DFT results

crystal	space group	case	theory	remark	result
a free-standing (001) film of 6 cation layers cut from non-polar orthorhombic (Pbcn) Hf0.5Zr0.5O2	-	indexed on a 5.0 × 5.7 × 5.2 Å cell, Hf and Zr in alternate planes, bare	LDA on r2SCAN+rVV10 geometries	not checked against measurements	surface energy per unit area (mean of both faces) 1.80 J/m²; E − E(bulk monoclinic P21/c) 722.7 meV per cation; E$_{rel}$ of the parent crystal (reference: bulk monoclinic P21/c) 194.3 meV per cation; absolute difference in E$_{vac}$ between the top and bottom surfaces 0.00 eV
perovskite BaTiO3 with 6 Sn for Ti in 8 formula units	-	one quasi-random cell, stress-free, space group P4mm, pseudocubic axes a ≤ b ≤ c	r2SCAN+rVV10	not checked against measurements	a-axis lattice constant 4.081 Å; length of lattice vector b 4.081 Å; lattice parameter c 4.119 Å; volume per formula unit 68.59 Å3; average cation–anion–cation bond angle between linked octahedra 178.3 degrees
gas-phase unimolecular decomposition of the Ti(SH)$_{3}$ cation to the Ti(SH)$_{2}$ cation and neutral SH	-	-	ωB97M-V//ωB97X-D3(BJ)	not checked against measurements; unsure, as CCSD(T) disagrees	dissociation energy at 0 K 2.83 eV
gaseous ZnEtBr	-	name: bromo(ethyl)zinc	ωB97M-V without VV10//ωB97X-D3(BJ)	not checked against measurements	mean electronic polarisability at zero frequency 11.0 Å3
bare Cu(111) surface	-	reaction MeSH → SMe* + H* (by S-H scission; MeSH = methanethiol), 0.88 nm² cell	rev-vdW-DF2//r2SCAN+rVV10	not checked against measurements	ΔE, separated reactants → adsorbed products -1.17 eV
La,Gd-codoped polar orthorhombic (Pca2_1) Hf$_{0.5}$Zr$_{0.5}$O$_{2}$ with La on 3.12% and Gd on 3.12% of the cation sites and compensating vacancies on 1.56% of the O sites	-	stress-free, one quasi-random Hf15Zr15LaGdO63 cell, single domain, axis 1 the long one and 3 along the polarization as counted from fluorite	HSE06	not checked against measurements	stiffness matrix element C11 346 GPa; stiffness matrix element C22 381 GPa; stiffness matrix element C33 382 GPa; stiffness matrix element C23 123 GPa; stiffness matrix element C13 102 GPa; stiffness matrix element C12 133 GPa
gas-phase DEA reaction AlBrI + e⁻ → AlI⁻ + Br	-	-	B2GP-PLYP-D3(BJ)//ωB97X-D3(BJ)	not checked against measurements	thermochemical threshold E$_{th}$(0 K) 2.00 eV
bixbyite Y$_{2}$O$_{3}$	-	missing O atom (VO), net spin 0 μB at charge +2 and 1 μB at charge +1	DD-r2SCAN	-	mass-weighted structural difference ΔQ = (Σ m$_{i}$ ΔR_i²)^½ between charge states +2 and +1 2.58 amu^½ Å; largest atomic displacement between the +2 and +1 charge states 0.15 Å
amorphous InGaZnO4 of low density (5.53 g/cm³)	-	O atom (bonded to 1 In, 1 Ga and 1 Zn; 2.80 Å from the defect) at interstitial H (charge -1; as H on metal; nearest metals In at 1.9 Å, In at 2.0 Å, Zn at 2.2 Å, Ga at 3.2 Å and Zn at 3.3 Å)	LAK on r2SCAN geometries	such values missed their lab check; a learned potential made the glass; usually not the lowest form at this charge	nuclear quadrupole coupling constant C_Q of ¹⁷O 3.93 MHz
the gas-phase ligand exchange GaF3 + SiH2Cl2 → GaClF2 + SiH2ClF	-	-	PW6B95-D3(BJ)//ωB97X-D3(BJ)	not checked against measurements	H(products) − H(reactants) at 298 K -78.7 kJ mol⁻¹
N4 Si3	P6$_{3}$/m	β-Si3N4-type structure, in compression along [0001], other stresses relaxed	RPBE	-	compressive Cauchy stress at a compressive strain of 0.8% 3.87 GPa; compressive Cauchy stress at a compressive strain of 2% 10.0 GPa; compressive Cauchy stress at a compressive strain of 4% 21.1 GPa; compressive Cauchy stress at a compressive strain of 6% 33.2 GPa; compressive Cauchy stress at a compressive strain of 8% 47.0 GPa; compressive Cauchy stress at a compressive strain of 10% 61.3 GPa
gas-phase reaction Mo(CO)6 → Mo(CO)5 + CO	-	-	a collision-limit estimate on ωB97M(2)//PBE0-D3(BJ)	not checked against measurements	log10(k∞,max/s⁻¹) at 200 °C 0.3; log10(k∞,max/s⁻¹) at 300 °C 3.5; log10(k∞,max/s⁻¹) at 400 °C 5.8
Br atom loss from gas-phase SbHBr⁻ to give SbH⁻	-	-	ωB97M-V//ωB97X-D3(BJ)	not checked against measurements	dissociation energy at 0 K 3.01 eV
Li/V co-doped rocksalt AlN with 16.7% Li and 16.7% V on the cation sites	-	stress-free, one quasi-random Al32Li8V8N48 cell	LDA	not checked against measurements	a-axis lattice constant 4.032 Å
Si(100)-(2×1), with one H on each dimer atom	-	reaction Si-H* + Ru(dmbd)(CO)3 → Si-Ru(CO)3(dmbd·H)* (Ru(dmbd)(CO)3 = tricarbonyl(2,3-dimethylbutadiene)ruthenium), 1.18 nm² cell, gas at 10 Pa	transition-state theory on HSE06-D3(BJ)//r2SCAN+rVV10	r2SCAN+rVV10 missed its lab check on sticking probabilities; the saddle may be that of another motion	E$_{a}$(from adsorbed state, 250 °C) in the Arrhenius rate law 1.41 eV; log10 of the rate constant from the adsorbed state in s⁻¹ at 250 °C -1.1; log10 of the rate constant of the reverse reaction in s⁻¹ at 250 °C 0.4; log10 of the one-way (forward) rate per site in s⁻¹ at 250 °C, with no reverse reaction -9.4
TaN(100) (cubic, clean, distorted)	-	surface Ta atom (bonded to 5 N, and to C of the adsorbate; 0.7 Å below the adsorbate-free surface's top heavy atom) beside reacted SiMe3(NHSiMe3) (split into C3H10NSi (on Ta) and C3H9Si (on Ta)), coverage 0.65 per nm²	r2SCAN ΔSCF on r2SCAN+rVV10 geometries	its lab check passed, but had no case like this; the thin slab distorts; the surface is metastable, as it has a lower form; the slab is probably too thin, so it may be 0.4 eV off; its calibration, in a metal, may not carry over; other products may be lower	Ta 4f7/2 binding energy (referenced to the Fermi level, calibrated to one measured line) 23.93 eV
C1 Si1	F-43m	(110) APB, after sliding sideways from the ideal structure, under 2% tensile biaxial strain in the plane	LDA on r2SCAN geometries	not checked against measurements	planar fault energy 1914 mJ/m²
nitrided SiO$_{2}$ on the 4H-SiC{0001} faces	-	Si atom (bonded to 1 H at 1.46 Å and 3 O at 1.61 to 1.64 Å; bonded to the added H; 5.1 Å into the amorphous SiO2 from the interface at the Si face (0001) of 4H-SiC) at interstitial H (charge -1; 5.3 Å into the amorphous SiO2 from the interface at the Si face (0001) of 4H-SiC) in a stack	PBEsol ΔSCF on HSE06 geometries	atoms' shifts narrowly missed their lab check; one small model of the interface; atoms move off their sites; the frozen core made Si's shifts 12% too large in test molecules	Si 2p binding energy shift with respect to the same atom without the defect -1.51 eV; initial-state component of the Si 2p CLS vs. the same atom in the defect-free cell -1.45 eV; contribution of final-state screening to the silicon 2p XPS shift compared with the same atom without the defect -0.06 eV
a Si dangling bond (backed by two Si and one O) with added F near the interface of La-doped HfO2/SiO2 on Si(001)	-	0.5 Å into the Si from interface 1, the upper (001) face of Si against SiO2	r²SCAN	one site in one model; shallow levels aren't counted; a lower structure may be missing	single stable charge state over the full range of E$_{F}$ in the Si gap 0.00 e
clean alpha-phase Al$_{2}$O$_{3}$(0001) substrate after CF$_{2}$ adsorption	-	coverage 0.73 per nm², intact	RPA@PBEsol//r2SCAN+rVV10	not checked against measurements; at best metastable, as a reacted form is lower in r2SCAN+rVV10	adsorption energy, negative when adsorption is favourable -0.93 eV
pristine W(110)	-	ordered monolayer of the phosphonic acid C12H11O3P (R-PO(OH)2 → RPO3H* + ½ H2, R = biphenyl-4-yl), 4.72 molecules per nm², 2 per cell	BEEF-vdW on rev-vdW-DF2 geometries	this kind of calculation missed its lab check; such changes were mostly too negative	coating-induced work function change -2.56 eV
amorphous InZnO_x (In/Zn = 1/2)	-	O atom (bonded to 4 Zn at 1.88 to 2.28 Å), defect-free, quenched sample 1	HSE06 on r2SCAN geometries	such values missed their lab check; a learned potential made the glass	nuclear quadrupole coupling constant C_Q of ¹⁷O 2.64 MHz
bare Ru(0001) surface	-	reaction HfCp(NMe2)3 → C11H22HfN3* + H* (by C-H scission; HfCp(NMe2)3 = (cyclopentadienyl)tris(dimethylamido)hafnium) at a full inhibitor layer of butylphosphonic acid (bound by BuPO3H2 → PC4H10O3* + ½ H2; 5.7 per nm²), 1.57 nm² cell, gas at 10 Pa	transition-state theory on r2SCAN+rVV10	not checked against measurements; a surface atom is drawn up, over an unknown barrier; from a constrained structure, not a true saddle; the reference layer relaxed to a lower form; with estimated vibrations	log10(ν / s⁻¹) of the reaction out of the adsorbed state at 250 °C 8.4; log10 of the rate constant from the adsorbed state in s⁻¹ at 250 °C -73.4
gas-phase dissociative electron attachment e⁻ + Zn(nPr) → Zn + nPr⁻	-	-	ωB97M-V//ωB97X-D3(BJ)	not checked against measurements	thermochemical threshold E$_{th}$(0 K) 0.53 eV
otherwise H-passivated Si(001)-2×1 surface	-	reaction BH2* + H* → BH* + H2(g) (elimination from an adsorbed fragment; the group's H leaves with the other site's H) at neighbouring atoms of two dimers in one row (Ge-BH2 and Ge-H), 2.36 nm² cell	r2SCAN+rVV10	not checked against measurements; the surface rearranged as it relaxed	energy change of reaction to the separated products at the most favorable site identified 0.86 eV
unsupported 8-cation-layer ZrO$_{2}$ (111) slab cleaved from the cubic Fm-3m phase	-	bare, held to its symmetry	r2SCAN+rVV10	not checked against measurements; keeps its phase only while its symmetry is held	average bond length in cation layer 1 from the surface (averaged over both surfaces) 2.198 Å; average bond length in cation layer 2 from the surface (averaged over both surfaces) 2.195 Å; average bond length in cation layer 3 from the surface (averaged over both surfaces) 2.200 Å; average bond length in cation layer 4 from the surface (averaged over both surfaces) 2.200 Å
a shorted capacitor of tetragonal (P4mm) BaTiO3 (001) between MoO2-ended SrMoO3(001) electrodes	-	17 cation planes thick, ending in BaO, cubic perovskite SrMoO3 strained to fit the film, abrupt single-domain model	HSE06 band edges on the r2SCAN+rVV10 line-up	this method missed its lab check; carriers spilled into the film in r2SCAN+rVV10, so barriers and fields reflect a pinned band edge, not the interface	conduction-band offset from the electrode Fermi level (P away from the interface) 0.62 eV; electron Schottky barrier height with polarization pointing toward the interface 0.06 eV; hole barrier height for polarization directed away from the interface 2.70 eV; hole barrier height for polarization directed toward the interface 3.26 eV
an As dangling bond (backed by one As, one Ga and one In) near the interface of Al2O3 on As-terminated In0.5Ga0.5As(001)	-	1.4 Å into the In0.5Ga0.5As from interface 2, the lower As-terminated (001) face of In0.5Ga0.5As against Al2O3, total charge 0, reaction: among the atoms of As• + HF, a step that breaks As-H and forms As-H	HISS	one path at one site in one model; a more direct path may be much lower; the dangling bond's spin starts on another atom; more than one step, with one saddle converged; not checked against measurements	forward activation energy 2.48 eV
pristine Rh(111)	-	surface Rh atom (bonded to 9 Rh, and to C of the adsorbate; 0.1 Å above the adsorbate-free surface's top heavy atom; one of 4 alike) beside the adsorbed product of the step CoCp(CO)2 → Co(C5H5)(CO)* + CO*, coverage 1.01 per nm²	RPBE ΔSCF on r2SCAN+rVV10 geometries	its lab check passed, but had no case like this; the product may have lower forms	Rh 3d5/2 binding energy (referenced to the Fermi level, calibrated to one measured line) 306.91 eV; Rh 3d5/2 binding energy shift relative to the substrate peak -0.31 eV
gaseous tetrakis(tert-butoxo)zirconium (Zr(OtBu)4)	-	C atom (bonded to 3 H and C; one of 12 alike), isolated molecule	r2SCAN on r2SCAN+rVV10 geometries	-	ground-state Bader charge of C 0.08 e; q$_{Bader}$(C) with the core hole (hole charge included) -1.09 e
N2 O1 Si2	Cmc2$_{1}$	defect pair of a substitutional C impurity at the N site and a missing N atom (CN–VN), charge +3, spin 1/2, about C1 symmetry, nucleus: Si with 1 O at 1.61 Å and 3 N at 1.71 to 1.74 Å, 4.43 Å from the atom with the most spin	HSE06	the isotropic part lacks core polarization	eigenvalue of A(²⁹Si) closest to zero -4.25 MHz; ²⁹Si A-tensor principal component of second-largest magnitude -4.33 MHz; ²⁹Si principal hyperfine coupling constant of largest magnitude -6.22 MHz
monoclinic HfO2	P21/c	Sr on Hf's site next to interstitial H, net spin 1 μB at charge +2 and 0 μB at charge +1, in a metastable form at charge +1	HISS	from an extrapolated curve; such values missed their lab check	Franck–Condon relaxation energy in charge state +2 after a vertical transition from charge state +1 1.37 eV; Huang–Rhys factor for lattice relaxation after the charge-state change +1 → +2, evaluated in charge state +2 44